Calculated properties

- Hf$_{6}$WSi (#200): PBEsol calculated band gap 0.00 eV
- Au$_{3}$Ni$_{4}$ (#12), cell parameters taken from Rh$_{3}$Ni$_{4}$: mBEEF calculated band gap 0.00 eV
- SrBi2O6 (P-31m), +2% uniaxial strain along [11-20]: r2SCAN calculated band gap 1.60 eV [measured: unstrained SrBi2O6 (P-31m): optical gap 2.0 eV (diffuse reflectance)]
- MgBeZn$_{4}$S$_{6}$ (#8), uniaxially strained by +2% along [100]: r2SCAN calculated band gap 3.22 eV
- InSbS$_{3}$ (#156), cell parameters taken from InSbSe$_{3}$: N12-SX calculated band gap 1.32 eV
- NbSTe (#74): HSE06 calculated band gap 0.00 eV
- Cd$_{2}$PtSSe$_{2}$ (#164): HSE06 calculated band gap 0.00 eV
- LaMn2 (Fd-3m): PBEsol (remark: not the ground state) calculated band gap 0.00 eV